At the PBEsol level, B2 RuTi ((110) biaxial strain, ε∥ = +3%, ε⊥ = 0) shows a mean distance to the nearest neighbour of 2.665 Å, a shortest distance from Ru to its first shell of neighbours of 2.665 Å and a longest distance from Ru to its first shell of neighbours of 2.717 Å.

According to PBEsol, GaSbBP3 (space group P3m1) (on the lattice of GaAlBP3) has a mean distance to the nearest neighbour of 2.133 Å and a mean distance from the Sb site to its 4 nearest neighbours of 2.533 Å.

At the PBEsol level, famatinite (Cu3SbS4) (sheared by +2.25% between the [110] and [001] axes) shows a mean distance to the nearest neighbour of 2.284 Å, a shortest distance from Cu to its first shell of neighbours of 2.257 Å and a longest distance from Cu to its first shell of neighbours of 2.267 Å.